Simulation summary

When an aluminum atom occupying a tungsten lattice site (Al(W)) in WO3 (P-421m, tetragonal) (1 in 8) is calculated with DSH (remark: doubtful), the computed largest eigenvalue gap in the neighborhood of the Fermi level is 2.176 eV. In experiments on undoped WO3 (γ, monoclinic I), the band gap is 2.6 eV (298 K).